{"formula": "Cl⁻ + HfCl2(NCO)⁺ ion-pair channel of gas-phase HfCl3(NCO) under electron impact", "xc": "ωB97M-V//ωB97X-D3(BJ)", "remark": "not checked against measurements", "thermochemical reaction threshold ΔE(0 K) [eV]": 9.24}
{"formula": "gas-phase reaction e + SOBr → SBr + O⁺ + 2e", "xc": "r2SCAN-D4//ωB97X-D3(BJ)", "remark": "not checked against measurements", "thermochemical reaction threshold ΔE(0 K) [eV]": 18.61}